First-principles data

crystal  space group  system  theory  remark  magnetization M [μB/atom]
MnZn3Pt12  Im-3m  -  DFT (PBEsol)  -  0.24
tetragonal Fe2NbV3  P4/mmm  -  r2SCAN meta-GGA  doubtful  0.06
CoNi2Cd  P4/mmm  -  PBEsol+SOC  -  0.66
hexagonal CuPdCo4  P-6  using the Co4NiCu cell parameters  r2SCAN+SOC  -  1.24